First-principles data

optB88-vdW run on La5Ru3Ga2 (space group I213), Pb substituting for Ga, 1 in 8 finished: theoretical gap between filled and empty levels = 0.000 eV
PBEsol run on Cu2AgSbTe4 (space group #121), neutral missing antimony atom (v_Sb), 40 atoms per supercell, pure elements as reference finished: formation energy = 1.4 eV
r2SCAN run on AlFeCr2 (space group #216), neutral missing chromium atom (v_Cr) (next to 4 Cr and 4 Fe), 32-atom simulation cell (remark: doubtful) finished: density of states within about 0.4 eV of the Fermi level = 0.687 states/eV per atom, spin polarisation near the Fermi level = -72.50 %, net spin moment of the cell = 13.93 μB, largest spin moment on one atom = 3.085 μB
MS1 run on IrTiZr (space group #12), hafnium at the zirconium position (Hf_Zr), substituted fraction x = 1/12 (remark: doubtful: it includes the strain energy of another functional's geometry) finished: substitution energy = 0.0 eV
HSE06 run on AlAu3Pd4(100) surface (space group #139), film thickness 8.2 Å (remark: doubtful) finished: density of states within about 0.2 eV of the Fermi level = 0.151 states/eV per atom
HSE06 run on YZnNiGe2 (space group I-4m2), Zr substituting for Y, 1 in 5 finished: density of states within about 0.4 eV of the Fermi level = 0.182 states/eV per atom
PBEsol run on Sr2ZnNAs (space group P21/m), (100) surface, 19.5 Å film finished: surface energy = 0.6 J/m2
PET-MAD-S 1.6 (machine-learned potential) run on Al4Pt2Ru(10-11) surface (space group #166), film thickness 10.8 Å finished: surface energy = 1.9 J/m2
r2SCAN run on Nb5TiC2As2 (space group #38) finished: volume = 15 Å³/atom
HSE06 run on Sn4In2NiSc2(100) surface (space group #65), film thickness 6.3 Å (remark: doubtful: it includes the strain energy of another functional's geometry) finished: surface energy = 1.0 J/m2
MGGAC run on NbHf3VC5(010) surface (space group #44), film thickness 4.5 Å (remark: doubtful) finished: density of states within about 0.2 eV of the Fermi level = 0.404 states/eV per atom
r2SCAN run on Zn2Si3O8 (space group #12), sulfur at the oxygen position (S_O) (site 1 of 4), substituted fraction x = 1/24 finished: substitution energy = 3.3 eV